r2SCAN+SOC gives AuCu<sub>4</sub>Mg<sub>4</sub> in I4/mmm, #139 (remark: doubtful: it includes the strain energy of another functional's geometry) a formation energy of -0.12 eV per atom. PET-OMat-S (machine-learned potential) gives Ti<sub>5</sub>Pd<sub>6</sub>Al in Immm, #71 a formation energy of -0.60 eV per atom. HSE06 hybrid DFT predicts that Mn<sub>9</sub>SiGe<sub>2</sub> in P-3m1, #164 (remark: doubtful: the cell isn't fully relaxed) has a formation energy of 0.03 eV per atom. HSE06 hybrid DFT predicts that VMoC in P3m1, #156 has a formation energy of -0.40 eV per atom. HSE06 hybrid DFT gives Nb<sub>2</sub>Co<sub>3</sub>Cu in Ama2, #40 (remark: doubtful: it includes the strain energy of another functional's geometry) a formation energy of -0.03 eV per atom. DFT (PBEsol) predicts that Ca<sub>6</sub>SeTe<sub>5</sub> in C2/m, #12 has a formation energy of -1.71 eV per atom. DFT (PBEsol) predicts that Sn3C2Si7 in Cm has a formation energy of 0.20 eV per atom. SevenNet-l3i5+D3(BJ) (machine-learned potential) gives a freestanding sheet of SnPtO<sub>4</sub> in C2/m, #12 (1L) a formation energy of -0.91 eV per atom. WC predicts that Rb<sub>2</sub>AgAuH<sub>6</sub> in I4/mmm, #139 (remark: doubtful: it includes the strain energy of another functional's geometry) has a formation energy of -0.12 eV per atom. vdW-DF-C09 predicts that Au<sub>3</sub>Zn in R-3m, #166 (remark: doubtful: it includes the strain energy of another functional's geometry) has a formation energy of -0.09 eV per atom. r2SCAN meta-GGA gives Ag4Hg2Ge2Te3SSe4 in P1 (remark: doubtful: it includes the strain energy of another functional's geometry) a formation energy of -0.19 eV per atom. r2SCAN+SOC predicts that Ti<sub>3</sub>AsSe<sub>3</sub> in P6<sub>3</sub>/m, #176 (remark: doubtful: it includes the strain energy of another functional's geometry) has a formation energy of -1.28 eV per atom. AM05 gives Ag<sub>6</sub>AsPO<sub>6</sub> in R3, #146 (remark: doubtful: it includes the strain energy of another functional's geometry) a formation energy of -0.60 eV per atom. SevenNet-l3i5 (machine-learned potential) predicts that Sc<sub>4</sub>Cr<sub>2</sub>MnReC<sub>2</sub>Si<sub>4</sub> in P1, #1 has a formation energy of -0.62 eV per atom. HSE06 hybrid DFT gives SrCuBiSe<sub>3</sub> in P2<sub>1</sub>/m, #11 a formation energy of -0.98 eV per atom. PBEsol+D3(BJ) gives Cu<sub>2</sub>ZnSiSe<sub>2</sub>Te<sub>2</sub> in C2, #5 (remark: doubtful: it includes the strain energy of another functional's geometry) a formation energy of -0.06 eV per atom.